Hg2SSe [I41/amd] by revTPSS → near-Fermi-level density of states (DOS, window half-width ≈ 0.2 eV) 0.481 states/eV per atom